Computed values

Task: estimate the rev-vdW-DF2 result for Ge₂Sc₂Te₅ (P3̄m1, #164) (uniaxially strained by +3% along [11̄00]).
Answer: computed Eg^dir 0.618 eV